DFT results

SG4 run on TiNb5Al2C4 (space group P-3m1), neutral Ti-on-Al antisite, 48-atom cell, from the pure elements (remark: doubtful: it includes the strain energy of another functional's geometry) finished: ΔE_f = 1.01 eV
HISS run on tetragonal InPd₂Y₂ (space group No. 127), (100) facet, thickness t = 3.8 Å (remark: doubtful: it includes the strain energy of another functional's geometry) finished: surface formation energy = 1.36 J/m²
GGA-PBEsol run on Nb4Al2CN (space group P-3m1), Bi substituting for Nb (next to 3 C), 1 in 16 finished: density of states within about 0.4 eV of the Fermi energy = 0.458 states/eV per atom
r2SCAN+SOC run on tetragonal MgMoZr₂ (space group No. 123), (110) facet, thickness t = 7.2 Å finished: surface formation energy = 1.74 J/m²